r²SCAN gives an O vacancy near the interface of SiO2 on Si0.75Ge0.25(001) strained to Si (0.9 Å into the Si0.75Ge0.25 from interface 1, total charge 0, reaction: Si-Si + HCl → Si-Cl + H-Si) (remark: one path at one site in one model; an end point may not be fully relaxed; more than one step, with one saddle converged; not checked against measurements) an energy of the transition state relative to the neutral site alone and HCl in the gas of 1.05 eV.